L12 TiAl3 [Pm-3m] (-0.75% biaxial strain in the (001) plane) was studied in MN15-L, where its density of states within about 0.2 eV of the Fermi energy equals 0.531 states/eV per atom and its average Fermi velocity equals 5.525 10⁵ m/s.
Within HISS, hexagonal NNi3 ((10-10)-plane biaxial strain: +1%) is found to have a density of states within about 0.2 eV of the Fermi energy of 0.320 states/eV per atom, a strain energy per atom of 1.896 meV/atom and a half-trace of the in-plane stress tensor (compression negative) of 3.208 GPa.
Within PBEsol, trigonal CoFeMn2Ni2 [P3m1, no. 156] is found to have a density of states within about 0.2 eV of the Fermi energy of 1.454 states/eV per atom, an electron spin polarization in an energy window around EF of -23.46 % and a maximum local spin moment of 3.096 Bohr magnetons.
Ni3Ag [Pmm2] was studied in LDA, where its density of states within about 0.2 eV of the Fermi energy equals 1.546 states/eV per atom, its average Fermi velocity equals 1.780 10⁵ m/s, its electron spin polarization in an energy window around EF equals -73.56 %, its maximum local spin moment equals 0.527 Bohr magnetons, its magnetocrystalline anisotropy K per atom (K > 0 for an easy axis) equals -0.023 meV/atom and its MAE per unit volume (positive for easy-axis anisotropy) equals -0.322 MJ/m³.
monoclinic Bi2CaIn4 [C2/m, no. 12] was studied in LDA, where its density of states within about 0.2 eV of the Fermi energy equals 0.529 states/eV per atom.
monoclinic AsLa4SnTe2 [P2/m, no. 10] (with the lattice vectors of La4GeAsTe2) was studied in PBEsol, where its density of states within about 0.2 eV of the Fermi energy equals 0.371 states/eV per atom.
Within r²SCAN, tetragonal BCCo2In2Rh4 [I4/mmm, no. 139] is found to have a density of states within about 0.2 eV of the Fermi energy of 0.476 states/eV per atom, an electron spin polarization in an energy window around EF of -17.83 % and a maximum local spin moment of 1.349 Bohr magnetons.
Within MS-B86bl, Ti4WIn3 [P4/mmm] is found to have a density of states within about 0.2 eV of the Fermi energy of 0.756 states/eV per atom.
tetragonal Cu2GaMn [P4/mmm, no. 123] was studied in r2SCAN-L (remark: not the ground state; doubtful: it relaxed to a cell whose proportions differ from the given one's by over 8%), where its density of states within about 0.2 eV of the Fermi energy equals 0.625 states/eV per atom, its average Fermi velocity equals 4.300 10⁵ m/s, its electron spin polarization in an energy window around EF equals -30.80 %, its maximum local spin moment equals 3.238 Bohr magnetons and its total energy with respect to the Fm-3m structure equals 19.17 meV/atom.
Within optB88-vdW, monoclinic HfSeTaTe3 [Pm, no. 6] ((001)-plane biaxial strain: +2%) is found to have a density of states within about 0.2 eV of the Fermi energy of 0.485 states/eV per atom.
rhombohedral Co3Ge3RuSi [R3, no. 146] was studied in HSE06, where its density of states within about 0.2 eV of the Fermi energy equals 0.127 states/eV per atom, its electron spin polarization in an energy window around EF equals 100 % and its maximum local spin moment equals 1.230 Bohr magnetons.
Within PBEsol, trigonal Co3FeNi2 [P3m1, no. 156] is found to have a density of states within about 0.2 eV of the Fermi energy of 1.174 states/eV per atom, an electron spin polarization in an energy window around EF of -61.79 % and a maximum local spin moment of 2.242 Bohr magnetons.